DFT results

[r²SCAN on r²SCAN+rVV10 geometries] pristine RuAl(110), Mo atom (bonded to 6 F, and to Ru of the surface) of intact adsorbed MoF6, coverage = 1.00/nm2 (remark: partly dissociated, with a bond stretched by over 18%; at best metastable, as a reacted form is lower): initial-state Bader charge of Mo (no core hole) = 2.16 e, q_Bader(Mo) with the core hole (hole charge included) = 1.76 e, adsorbate Bader electron gain in the core-hole state (overstates charge transfer) = 1.27
[r2SCAN meta-GGA] monoclinic HfO2, space group P21/c, doped with scandium (12.5% of cation sites) and containing 3.12% compensating oxygen vacancies, zero pressure, one Hf28Sc4O62 SQS: mean static relative permittivity at constant strain = 17.2, smallest principal value of εr^S (static) = 14.8, intermediate principal static κ at fixed strain = 18.0, maximum principal value of the clamped static dielectric tensor (constant strain) = 18.8
[transition-state theory on r²SCAN+rVV10] a-Ta2O5 with an OH site density of 4.7 sites/nm², acetic acid adsorbed, in-plane cell area 1.27 nm² (remark: not checked against measurements; one patch of a glass that a learned potential made; the slab has a lower form): Arrhenius activation energy of molecular desorption at 250 °C = 1.51 eV, lg(A/s⁻¹) for desorption of the undissociated molecule, T = 250 °C = 18.1, log10 of the rate coefficient for molecular desorption in s⁻¹ at 150 °C = 0.2, log10 of the rate coefficient for molecular desorption in s⁻¹ at 250 °C = 3.6, log10 of the rate coefficient for molecular desorption in s⁻¹ at 350 °C = 5.9, log10 of the rate coefficient for molecular desorption in s⁻¹ at 450 °C = 7.6
[rev-vdW-DF2] NH/Ru(10-11), slab cell with a surface area of 0.93 nm²: mean energy of formation per adsorbate from NH3(g) and H2(g) at 13.0 per nm² = -0.17 eV, mean energy of formation per adsorbate from NH3(g) and H2(g) at 15.1 per nm² = 0.13 eV
[r²SCAN on r²SCAN+rVV10 geometries] bare α-Al2O3 (0001) substrate, Ti atom (bonded to 4 O, and to 3 O of the surface) of intact adsorbed Ti(OiPr)4, coverage = 0.73/nm2 (remark: less sure, as electrons probably drifted into a level that the hole pulls down): q_Bader(Ti) with the core hole (hole charge included) = 2.04 e, adsorbate Bader electron gain in the core-hole state (overstates charge transfer) = 0.50
[HISS] interstitial hydrogen in amorphous gallium zinc oxide (Ga:Zn = 1:2), sample mean (remark: a learned potential made the glass; not checked against measurements): Ec − E(+1/-1) between the ground-state sites of the two charge states (q = -1: hydride only) = -0.09 eV, energy separation EC − ET for the +1/-1 transition between the lowest-energy sites of the two charge states = -0.08 eV
[r²SCAN ΔSCF on r²SCAN+rVV10 geometries] clean, distorted cubic TaN(100) surface, O atom (bonded to H and O; donating an H bond to N) of intact adsorbed H2O2, coverage = 0.65/nm2 (remark: its lab check passed, but had no case like this; the thin slab distorts; the surface is metastable, as it has a lower form; the slab is probably too thin, so it may be 0.4 eV off; at best metastable, as a reacted form is lower): O 1s XPS peak position on a Fermi-referenced binding-energy scale calibrated with one measured line = 531.93 eV
[HSE06 on r²SCAN geometries] a-InGaZnO (In:Ga:Zn = 2:1:1), O atom (bonded to 1 In, 1 Ga and 1 Zn; to 2 In, 1 Ga and 1 Zn without the defect; 2.66 Å from the defect) at an O vacancy (charge 0; the missing O was bonded to 1 In, 1 Ga and 1 Zn; nearest metals Ga at 1.4 Å, In at 1.8 Å, Zn at 2.0 Å, In at 3.6 Å and In at 3.8 Å) (remark: such values missed their lab check; a learned potential made the glass): C_Q (e²qQ/h) of ¹⁷O = 4.46 MHz
[r²SCAN on r²SCAN+rVV10 geometries] bare Rh(111) surface, Cl atom (bonded to 3 Rh of the surface) of reacted SiMeCl3 (split into CH3Cl2Si (on Rh) and Cl (on Rh)), coverage = 1.01/nm2 (remark: other products may be lower): initial-state Bader charge of Cl (no core hole) = -0.41 e, q_Bader(Cl) with the core hole (hole charge included) = -0.01 e, adsorbate Bader electron gain in the core-hole state (overstates charge transfer) = 0.65
[r2SCAN meta-GGA] InGaZnO4 (amorphous), In atom (bonded to 5 O; to 4 O without the defect; 3.68 Å from the defect) at interstitial H (charge -1; as a hydroxyl; nearest metals Ga at 2.4 Å, In at 2.6 Å, Ga at 2.7 Å, Zn at 2.8 Å and In at 3.3 Å) (remark: such values missed their lab check, which had only other elements; a learned potential made the glass; it may ionize in a larger cell; metals trap two of the electrons, and in HSE06 such forms are almost never as stable as charge +1): ¹¹⁵In quadrupole coupling C_Q (eQV_zz/h) = -196 MHz, electric-field-gradient (EFG) asymmetry η = 0.70
[r²SCAN with semicore states] a-InGaZnO (In:Ga:Zn = 4:2:3), O atom (bonded to 1 In, 1 Ga and 1 Zn at 1.85 to 2.14 Å), undefected host, quenched structure no. 4 (remark: such values missed their lab check; a learned potential made the glass): C_Q (e²qQ/h) of ¹⁷O = 5.05 MHz
[PBE0-D3(BJ)//ωB97X-D3(BJ)] the gas-phase dissociative electron attachment e⁻ + MoOBr2 → MoOBr + Br⁻ (remark: not checked against measurements): reaction threshold energy from thermochemistry at 0 K = 0.54 eV
[PBEsol ΔSCF on r²SCAN+rVV10 geometries] ZnO(0001) (wurtzite, hydroxylated, 5.6 bridging OH/nm²), C atom (in C2H5O; bonded to 3 H and C) of reacted EtOH (split into C2H5O (on Zn) and H (on O)), coverage = 0.92/nm2 (remark: the slab has an unscreened polarization field; the slab's own field lowers the top's lines by roughly 0.2 eV against the substrate's; other products may be lower): EB(C 1s) (adsorbate-free surface E_vac = 0, calibrated to one experimental line) = 288.22 eV
[r²SCAN+rVV10] shorted parallel-plate capacitor made of (0001)-oriented WZ Zn0.67Mg0.33O and (111)-oriented, titanium-terminated TiN electrodes, 8 cation monolayers, zigzag-chain minority-cation order, rs-TiN epitaxially strained to the film, single-domain state (remark: this method missed its lab check; the electrode is strained by up to 6.1%; an interface reacted; carriers spilled into the film in r2SCAN+rVV10, so barriers and fields reflect a pinned band edge, not the interface; includes any change in the interface's bonding): change in electron barrier height on polarisation reversal (pointing away from the electrode minus towards it) = -1.61 eV, ferroelectric modulation of the electron barrier height after scaling to a thick film (polarisation away from minus towards the electrode) = -1.48 eV, screening length λ_eff = -0.079 Å
[DFT (PBEsol)] In-substituted AlN in the layered hexagonal phase, kept flat, with In at 16.7% cation-site occupancy, in-plane cell vectors of the wurtzite phase's (0001) plane scaled by -2% biaxial strain, one special quasi-random Al40In8N48 cell (remark: not checked against measurements): relative energy with respect to the wurtzite film = 628.5 meV per formula unit
[optB88-vdW on rev-vdW-DF2 geometries] clean silver (111) surface, ordered monolayer of the thiol C6H5F9S (R-SH → RS* + ½ H2, R = 1H,1H,2H,2H-perfluorohexyl), 2.78 × 10¹⁴ molecules/cm², 1 per cell (remark: this kind of calculation missed its lab check; without the metal adatoms that real thiolates bind; such changes were mostly too negative; noisy by about 0.05 eV): work-function modification Δϕ due to the coating = 0.37 eV
[RPBE on rescaled rev-vdW-DF2 geometries] B* on Al/Ni-terminated NiAl(110), B coverage 1.4 atoms/nm², lowest-energy site (remark: the same calculation in rev-vdW-DF2 missed its lab check on pure metals): binding energy of B to the surface with respect to gaseous BH3 minus 3/2 H2 (negative when exothermic) = -0.13 eV
[transition-state theory on rev-vdW-DF2//r²SCAN+rVV10] a-SiO2 with an OH site density of 4.1 sites/nm², bis(cyclopentadienyl)dimethylhafnium adsorbed, 1.45 nm² surface unit cell, gas-phase pressure of 10 Pa (remark: not checked against measurements; one patch of a glass that a learned potential made; the slab has a lower form): log10 of the equilibrium fractional coverage of the molecular (non-dissociated) precursor state at 250 °C, ignoring its reactions = -4.8
[rev-vdW-DF2//r²SCAN+rVV10] beta-Si3N4 (0001) with 6.0 OH and 6.0 NH groups per nm², reaction O-H* + HfI4 → O-HfI3* + HI, in-plane cell area 1.50 nm² (remark: r2SCAN+rVV10 missed its lab check on barriers; a lower path may exist; includes a surface proton's move; the slab has a lower form): reaction barrier from the adsorbed state = 1.52 eV
[RPBE + harmonic transition-state theory on rescaled rev-vdW-DF2 geometries and vibrations] inward diffusion of N at the stepped Ir(211) surface, 1.4 N atoms/nm², from its most stable site on the surface to that up to 2.15 Å deep: rate constant at 200 °C expressed as log₁₀(k/s⁻¹) = -13.6, rate constant at 300 °C expressed as log₁₀(k/s⁻¹) = -9.0, rate constant at 400 °C expressed as log₁₀(k/s⁻¹) = -5.8
[r²SCAN+SOC] L21 ScAu2In, after r2SCAN structural relaxation: ⟨vF⟩ = 8.37 ×10⁵ m/s
[HSE06 hybrid DFT] Cu2O (Pn-3m), interstitial Si (remark: a lower state may be missing; a further charge may be stable; this method missed its lab check): lower end of the stable charge-state range = -1 e
[dielectric-dependent range-separated hybrid r²SCAN] an adatom of Ag on free-standing monolayer h-BN (remark: such values missed their lab check): trap level Et − Ev (+/0) = 2.33 eV, Fermi-level position of the +1/0 charge-state transition, with the vacuum level as zero = -5.52 eV
[r²SCAN+rVV10] polar orthorhombic (Pca21) ZrO2 with Ca on 9.38% of the cation sites and compensating vacancies on 4.69% of the O sites, stress-free, one quasi-random Zr29Ca3O61 cell (remark: the polar phase is strongly distorted): mass per unit volume = 5.667 g cm⁻³, effective polar-mode frequency = 276 1/cm